r2SCAN meta-GGA predicts that IrThSi in P6_3/mmc has a magnetic moment of 0.00 μB/atom.
r2SCAN meta-GGA gives Sn2Zn19PbS19 in P3m1 a magnetic moment of 0.00 μB/atom.
r2SCAN meta-GGA gives In2Lu in P6/mmm a magnetic moment of 0.00 μB/atom.
r2SCAN meta-GGA gives DyBO3 in R-3c (remark: 4f moments left out) a magnetic moment of 0.00 μB/atom.
DFT (PBEsol) gives MgSrSi3 in I4mm a magnetic moment of 0.00 μB/atom.
r2SCAN meta-GGA predicts that L12 Ni3Si has a magnetic moment of 0.00 μB/atom.
DFT (PBEsol) predicts that Pd4RbH3 in P4/mmm has a magnetic moment of 0.00 μB/atom.
r²SCAN+rVV10 predicts that Ge2As in R-3m has a magnetic moment of 0.00 μB/atom.
r2SCAN meta-GGA gives ZnPt2Li in Fm-3m a magnetic moment of 0.00 μB/atom.
r²SCAN+rVV10 predicts that Li8SnO6 in R-3 has a magnetic moment of 0.00 μB/atom.
r2SCAN meta-GGA gives TiMg2GeO6 in R3 a magnetic moment of 0.00 μB/atom.
r2SCAN meta-GGA predicts that SnIn2Ca in I4/mmm has a magnetic moment of 0.00 μB/atom.